DFT results

Compound, Symmetry, System, Theory, Remark, Heat of formation [eV/atom], expt.
MgCdSi2Sb2As2, C2, -, PET-OMAD-S (machine-learned potential), -, -0.06, -
AlBa2AsO6, Fm-3m, -, SevenNet-0 (machine-learned potential), -, -2.31, -
CaHgF4, P4/mmm, 1 + 1 superlattice, r²SCAN, -, -2.93, -
ZrNa2K2S3Se, Cm, -, LDA, -, -1.34, -
B5N4P, I-4, -, PET-MAD-S 1.6+D3(BJ) (machine-learned potential), -, -0.83, -
GaRuY, P-62m, -, HSE06, -, -0.61, -
MnIrRhSn, Pmmm, -, MACE-MPA-0 (machine-learned potential), not the ground state, -0.28, -
zinc metastannate, R32, -, r2SCAN+rVV10, -, -1.79, -
NaRbGe2H6, Pm, -, r²SCAN, -, -0.12, -
Ni2Rh3Hf3B, P-62m, -, GGA-PBEsol, -, -0.80, -
Zr3S5Te, P3m1, -, SevenNet-0 (machine-learned potential), doubtful: it includes the strain energy of another functional's geometry, -1.39, -
SnLi2MgTe4, I-4, -, SevenNet-l3i5 (machine-learned potential), -, -0.68, -
SnHfS4, C2/c, -, rev-vdW-DF2, -, -1.08, -
La2AsTe, P4/mmm, -, GGA-PBEsol, -, -1.57, -
Ga2Sr3O6, I4/mmm, -, GGA-PBEsol, -, -2.51, -
strontium phosphide, C2/m, -, r2SCAN+D4, -, -1.26, Sr3P2 (phase not stated): formation enthalpy = -152 kcal/mol (298 K)
CaYIr2Ga, Imm2, -, OFR2, -, -0.75, -
PdBa2Ge, R3m, -, r²SCAN, -, -0.67, -
Hf2PbSrO6, Imm2, -, r²SCAN, -, -3.20, -
Zn4Au2PtRh5, I4/mmm, -, SOGGA, -, -0.17, -
Ti2ZnN, R-3m, -, r²SCAN, -, -1.14, -
CaZrSb, P4/nmm, -, PET-OMAD-S (machine-learned potential), -, -0.83, -
Zr2AgAl, Pmm2, -, r²SCAN, -, -0.24, -
SnAlS2, R-3m, -, SCAN, doubtful: it includes the strain energy of another functional's geometry, -0.86, -